First-principles data

[ωB97X-D3(BJ)] protonolysis reaction SiH3N(CH3)2(g) + CH3CH(CH3)OH(g) → SiH3OCH(CH3)2(g) + HN(CH3)2(g): entropy change from separated reactants to the transition state on the singlet potential energy surface at 298 K and 1 bar = -188.8 J/(mol K), zero-point energy correction to the activation enthalpy from separated reactants (singlet pathway) = -2.3 kJ mol⁻¹
[ωB97X-D3(BJ)] addition reaction OsO4 + GeH4 → OsO2(GeH3O)(OH) in the gas phase: entropy change from separated reactants to the transition state on the singlet potential energy surface at 298 K and 1 bar = -126.0 J/(mol K), zero-point energy correction to the activation enthalpy from separated reactants (singlet pathway) = -0.2 kJ mol⁻¹
[ωB97X-D3(BJ)] protonolysis reaction GeH2Cl2(g) + H2(g) → GeH3Cl(g) + HCl(g): entropy change from separated reactants to the transition state on the singlet potential energy surface at 298 K and 1 bar = -110.8 J/(mol K), zero-point energy correction to the activation enthalpy from separated reactants (singlet pathway) = 9.6 kJ mol⁻¹
[ωB97X-D3(BJ)] gas-phase reaction Ir(EtCp)(CO)2 + NH2 → Ir(cyclo[C(CH2CH2)CHCHCHCH])(CO)2 + NH3: entropy of activation at 298 K and 1 bar (doublet pathway, from separated reactants) = -152.7 J/(mol K), zero-point energy of the doublet transition state relative to the separated reactants = -1.6 kJ mol⁻¹
[ωB97X-D3(BJ)] the gas-phase ligand exchange Al(CH3CH(CH3)O)(CH3)2 + GeH4 → AlH(CH3CH(CH3)O)(CH3) + GeH3CH3: entropy change from separated reactants to the transition state on the singlet potential energy surface at 298 K and 1 bar = -180.1 J/(mol K), zero-point energy correction to the activation enthalpy from separated reactants (singlet pathway) = 10.2 kJ mol⁻¹
[PBE0-D3(BJ)] gas-phase reaction TiCl3(NMe2) → TiHCl3 + MeN=CH2 (remark: not checked against measurements; the saddle lies below the separated products): Δ‡S (one step, 298 K, 1 bar) = -1 J/(mol K)
[ωB97X-D3(BJ)] gas-phase protolysis InCp + CH3OH → In(CH3O) + CpH: entropy change from separated reactants to the transition state on the singlet potential energy surface at 298 K and 1 bar = -139.8 J/(mol K), zero-point energy correction to the activation enthalpy from separated reactants (singlet pathway) = -10.2 kJ mol⁻¹
[ωB97X-D3(BJ)] protonolysis reaction Al(C2H5)2Cl(g) + HCl(g) → Al(C2H5)Cl2(g) + C2H6(g): entropy change from separated reactants to the transition state on the singlet potential energy surface at 298 K and 1 bar = -143.3 J/(mol K), zero-point energy correction to the activation enthalpy from separated reactants (singlet pathway) = 2.1 kJ mol⁻¹